DFT results

* amorphous SiO2 with 4.1 OH per nm², band of the Si-O stretch of OH bonded to Si (mixed with the motion of the slab's own bonds; the lower in wavenumber of 2 such; one mode per cell) at the reacting site before the step O-SiHCl2* + H2O → O-SiHCl(OH)* + HCl (earlier: SiHCl3 binds at O-H and loses Cl as HCl), 1.5 nm² cell: PBEsol (remark: one small patch, and a learned potential made the glass) average length of the bonds undergoing the stretching vibration 1.637 Å
* clean (110) surface of molybdenum, reaction MoO2Cl2 → MoOCl2* + O* at a full inhibitor layer of hexanethiol (bound by HexSH → C6H13* + S* + ½ H2; 2.6 per nm²), 1.54 nm² surface unit cell, gas-phase pressure of 10 Pa: transition-state theory on optB88-vdW//r2SCAN+rVV10 (remark: not checked against measurements; from a constrained structure, not a true saddle; other bonds change too; the inhibitors move aside, over an unknown barrier; with estimated vibrations) decadic logarithm of the rate coefficient in s⁻¹ for reaction out of the adsorbed state at 400 °C 13.1, log10(k_rev/s⁻¹) at 400 °C 12.2, log10 of forward reaction events per site per second at 400 °C, disregarding the reverse reaction 4.2
* Sb-doped 4H-SiC (P6₃mc, 1.3×10²¹ cm⁻³, 2.78% of Si sites substituted), periodic neutral impurity centers of 3m symmetry, pseudo-cubic site with a first shell of 4 C, pristine r2SCAN lattice vectors, non-SOC calculation: r2SCAN (remark: not checked against measurements; another form is close in energy, and other methods may prefer it) carrier group velocity at the Fermi surface divided by that of the pristine host band, corrected for the array's zone folding 0.99, unfolded spectral weight at the Fermi wave vector k_F 97 %, site-projected band weight on Sb (Fermi surface) 7.7 %, fraction of the band on the replaced host atom prior to doping, at the Fermi surface 1.9 %
* a-Al2O3 (7.2 OH/nm²), reaction O-H* + Mo(NMe2)4 → O-Mo(NMe2)3* + HNMe2 (Mo(NMe2)4 = tetrakis(dimethylamido)molybdenum) at a full inhibitor layer of bis(dimethylamino)dimethylsilane (bound by SiMe2(NMe2)2 + H* → SiC4H12N* + C2H7N; 1.8 per nm²), less one molecule per cell,, 1.11 nm² surface unit cell, gas-phase pressure of 10 Pa: transition-state theory on rev-vdW-DF2//r2SCAN+rVV10 (remark: not checked against measurements; an unconfirmed saddle; one patch of a glass that a learned potential made; the slab has a lower form; with estimated vibrations) log10(k_rev/s⁻¹) at 250 °C 8.7, decadic logarithm of the reaction probability per incident molecule at 250 °C -5.4
* tetragonal ordered Ge0.25Si0.75 [P-4m2, No. 115], Cd_Ge, atomically ordered alloy: DD-RSH-CAM (remark: this charge state isn't settled) nearest-neighbour Cd–Si distance, charge state +1 2.54 Å, Cd displacement from the ideal lattice site, charge state +1 0.02 Å
* isolated neutral Br–Hf atom pair, different orbitals for different spins, lowest state found: scalar-relativistic r2SCAN S² expectation value at an internuclear distance of 0.8 Å 0.75, S² expectation value at an internuclear distance of 0.9 Å 0.75, S² expectation value at an internuclear distance of 1 Å 0.78, S² expectation value at an internuclear distance of 1.1 Å 0.84, S² expectation value at an internuclear distance of 1.2 Å 3.77, S² expectation value at an internuclear distance of 1.3 Å 3.76
* a-InGaZnO4 cooled at a rate of 270 × 10¹² K/s, O atom (bonded to 2 In and 1 Zn; 3.36 Å from the defect) at interstitial H (charge -1; as a hydroxyl; nearest metals Ga at 2.5 Å, In at 2.7 Å, Zn at 3.0 Å, In at 3.4 Å and In at 3.5 Å): HSE06 on r2SCAN geometries (remark: such values missed their lab check; a learned potential made the glass; it may ionize in a larger cell; metals trap two of the electrons, and in HSE06 such forms are almost never as stable as charge +1) oxygen-17 quadrupolar coupling C_Q 5.90 MHz
* polar Pca2₁ ZrO2 containing Co on 9.38% of cation sites together with compensating O-site vacancies on 4.69% of O sites, 0 GPa, Zr29Co3O61 quasirandom supercell, single configuration: HSE06 (remark: not checked against measurements) ε_∞ (mean) 4.57
* HfO2 (polar orthorhombic, Pca2_1) co-doped with Gd on 6.25% and Sc on 6.25% of cation sites, with charge-compensating vacancies on 3.12% of the O sublattice, 0 GPa, one Hf28Gd2Sc2O62 quasirandom supercell, lowest of the unconstrained ferroelectric switching paths found, 32 formula units: r2SCAN+rVV10 (remark: 4f levels left out) cell volume per cation at the saddle point 33.33 Å^3, calculated electronic band gap (at the transition state) 4.8 eV
* added Be atom in a-SiO2, charge state q = 0, arithmetic mean over cells: DD-PBE0 on r2SCAN geometries (remark: not checked against measurements; a learned potential made the glass; an electronic state is unsure; a lower path may be missing) energy barrier to migrate 10 Å from the most stable site 4.14 eV
* orthorhombic nickel monosilicide [Pnma, No. 62], 0.2 atomic percent excess silicon: r2SCAN + transition-state theory with r2SCAN vibrations (remark: this method missed its lab check on diffusion in compounds; a lower path may exist) Arrhenius activation energy of the b-axis mass-transport diffusion coefficient of complete formula units (not a tracer coefficient) at 300 °C 2.22 eV, lg(D_∥b/(cm²/s)) for net, non-tracer transport of complete formula units, T = 100 °C -33.9, lg(D_∥b/(cm²/s)) for net, non-tracer transport of complete formula units, T = 300 °C -23.3, lg(D_∥b/(cm²/s)) for net, non-tracer transport of complete formula units, T = 400 °C -20.5, D_0 for net transport of whole formula units (not tracer), ∥ b 0.0001 cm²/s, diffusional activation volume, net transport of stoichiometric formula units rather than tracer, b direction 0.53 atomic volumes
* the gas-phase dissociative electron attachment e⁻ + GeCl3(dmp) → GeCl2(dmp)⁻ (rearranged) + Cl, dmp: 3-dimethylaminopropyl: B2GP-PLYP-D3(BJ)//ωB97X-D3(BJ) (remark: not checked against measurements) thermochemical threshold at 0 K 1.26 eV
* Si substituting for S in free-standing monolayer 2H-MoS2: rev-vdW-DF2 (remark: a lower bound, as the guest's own compounds aren't counted; not checked against measurements) defect formation energy in the neutral charge state, Mo-rich limit, bulk diamond-cubic Si as the Si reservoir 2.21 eV, defect formation energy in the neutral charge state, S-rich limit, bulk diamond-cubic Si as the Si reservoir 3.55 eV
* polar Pca2₁ ZrO2 containing Al on 6.25% of cation sites together with compensating O-site vacancies on 1.56% of O sites, (001) layer strained biaxially by -3%, random alloy modelled by a single Zr30Al2O63 SQS, no domain walls, long axis as 1 and polarization direction as 3, fluorite taken as the nonpolar reference: r2SCAN+rVV10 (remark: not checked against measurements; functionals disagree widely) effective piezoelectric coefficient d33,f of a clamped film along the film normal -0.73 pm/V
* amorphous GaZnO_x (Ga/Zn = 1/1), H atom (neighbours Ga at 1.57 Å (which has 3 O); nearest O at 2.78 and 2.79 Å) at an O vacancy holding one H (charge 0; as H on metal; the missing O was bonded to 1 Ga and 3 Zn; nearest metals Ga at 1.9 Å, Zn at 2.4 Å, Zn at 2.6 Å, Ga at 2.8 Å and Zn at 2.9 Å): r2SCAN (remark: a learned potential made the glass; this form is never the stable one in HSE06) spin-up minus spin-down s-electron count in the atomic PAW sphere 0.003 electrons
* Rh2Si [Pnma], Si vacancy: r2SCAN + dilute-defect thermodynamics with r2SCAN vibrations (remark: this method missed its lab check on diffusion in compounds) log10 of the equilibrium defect concentration per lattice site at 400 °C in the stoichiometric crystal -11.1, log10 of the equilibrium defect concentration per lattice site at 400 °C with 0.2 at.% excess Rh -5.8, log10 of the equilibrium defect concentration per lattice site at 400 °C with 0.2 at.% excess Si -21.4
* Re at the symmetric [1-210] tilt grain boundary with (10-12) boundary plane in hcp Ru, most stable site, solute coverage of 1 atom per 0.69 nm²: r2SCAN distance from the Re solute to the nearest Ru atom 2.60 Å, Q_Bader(Re solute) 0.34 e, site volume of the Re solute from Voronoi tessellation 13.6 Å^3
* elemental silicon, N_i: HSE06 (remark: a lower state may be missing; this method missed its lab check) most positive thermodynamically stable charge state 1 e, lowest stable defect charge state -1 e
* polar Pca2₁ Hf0.5Zr0.5O2 containing Y on 6.25% of cation sites together with compensating O-site vacancies on 1.56% of O sites, (001) film, -1% epitaxial strain, one Hf15Zr15Y2O63 SQS supercell: r2SCAN+rVV10 cell volume normalized per cation site 33.41 Å^3, average polar anion displacement relative to the fluorite structure 0.278 Å, σ_∥ (mean in-plane stress, tensile positive) -4.7 GPa
* CHC* dissociation into CH* and C* on the Al/Rh-terminated RhAl(110) surface: RPBE//rev-vdW-DF2 (remark: not checked against measurements) reaction energy with each species adsorbed separately 1.73 eV
* bare TiN(100), C atom (bonded to 2 H, C and I) of intact adsorbed EtI, coverage 0.86 per nm²: PBEsol ΔSCF on r2SCAN+rVV10 geometries (remark: not checked against measurements) core-level C 1s binding-energy shift (relative to C bonded to 2 H, C and I in gaseous EtI, after adding the adsorbate-free surface's work function) -3.56 eV
* clean (111) surface of copper, reaction Hf(NMe2)4 → C8H23HfN4* + H* (by C-H scission; Hf(NMe2)4 = tetrakis(dimethylamido)hafnium) at a full inhibitor layer of butanethiol (bound by BuSH → C4H9S* + ½ H2; 6.1 per nm²), less one molecule per cell,, A = 1.48 nm² per cell: r2SCAN+rVV10 (remark: not checked against measurements; a higher saddle may lie on the way) apparent barrier (transition state vs. separated reactants) 2.40 eV, activation barrier from the adsorbed state 3.10 eV
* reaction cyclo[C(CH3)CH2CH2CHCH]* → MeCpH* + H* on Rh(211), MeCpH: 1-methylcyclopentadiene: r2SCAN+rVV10//rev-vdW-DF2 (remark: not checked against measurements; the slab's lower magnetic state isn't used) reaction energy with each species adsorbed separately -0.54 eV
* *Mo(NH2)(HI) → *Mo(NH2) + *HI on β-Mo2N(001) (Mo/N-terminated): rev-vdW-DF2 (remark: this method puts whole depositions too far uphill) reaction energy with each species adsorbed separately 0.16 eV